Calculated properties

We ran a mean-field microkinetic model on rev-vdW-DF2 (worse than guessing on published processes) on thermally activated atomic layer deposition of NiSi on (111)-oriented, Ni/Si-terminated NiSi via alternating pulses of Ni(tmeda)Cl$_2$ (first) and SiH$_3$N(CH$_3$)$_2$ (second) (doses: 10 Pa for 2 s then 100 Pa for 10 s, with 5 s purges, tmeda: tetramethylethylenediamine) (remark: this model missed its lab check; growth from the precursor alone may be false; the model has no sink for the precursor's carbon, so any that stays limits growth; some by-products' volatility is assumed; self-limited growth, off the film's composition) and found that its net Ni growth per cycle (100 °C) is 0.20 atoms/nm² and its net Si growth per cycle (100 °C) is 0.098 atoms/nm².
We ran a mean-field microkinetic model on r2SCAN+rVV10//rev-vdW-DF2 (worse than guessing on published processes) on thermal AB-cycle ALD of NiSi$_2$ (A = Ni(CH$_2$CHCH$_2$)$_2$, B = SiH$_4$) on Si-terminated NiSi$_2$(111) (doses: 10 Pa for 2 s then 100 Pa for 10 s, with 5 s purges) (remark: this model missed its lab check; growth from the precursor alone may be false; the model has no sink for the precursor's carbon, so any that stays limits growth; saturation is unsure, as dense layers rebuild the surface; no growth of NiSi2, with solid C favoured; that may be false, as this functional puts deposition too far uphill) and found that its net Ni growth per cycle (100 °C) is 0.00 atoms/nm² and its net Si growth per cycle (100 °C) is 0.00 atoms/nm².